Calculated properties

PBE predicts that a Bi-on-Ge substitution (site 1 of 3) in Ge3 Si7 [Cm, no. 8] (1 in every 9 substituted) has an energy of substitution of 1.48 eV.